Calculations on the (10-10)-plane 180° domain wall of wz-Al0.667Sc0.333N (IDB* zigzag wall, one random alloy configuration, 216-site supercell) with r2SCAN+rVV10 (remark: not checked against measurements) yield a wall energy of 170 mJ/m² and a mean barrier for the wall to move one step, held flat of 343 mJ/m².
With DFT-r2SCAN, we obtain for the (011)-oriented head-to-tail 90° domain wall in the Pca21 phase of Zr0.75Hf0.25O2 (a twin that exchanges b and c, by the operation (-a,c,b), cations ordered with one Hf in each 12-atom cell) (remark: not checked against measurements) a wall energy of 528.2 mJ/m², a barrier for the whole wall to move one step (with oxygen staying in its cation tetrahedron) of 137.0 mJ/m² and a change in polarization across the wall (with oxygen staying in its cation tetrahedron) of 73.4 μC/cm².
Calculations on the 180° domain wall on (11-20) in wurtzite Al0.833Sc0.167N (the armchair inversion boundary, one random arrangement of 240 sites) with r2SCAN+rVV10 (remark: not checked against measurements) yield a wall energy of 260 mJ/m² and a mean barrier for the wall to move one step, held flat of 249 mJ/m².
With LDA on r2SCAN+rVV10 geometries, we obtain for the (21-30)-plane 180° domain wall of wz-Zn0.583Mg0.417O (IDB* inversion domain boundary, kinks every 2½ unit cells, wall step by motion of these kinks, one realization of random disorder on 216 sites) (remark: not checked against measurements) a wall energy of 193 mJ/m².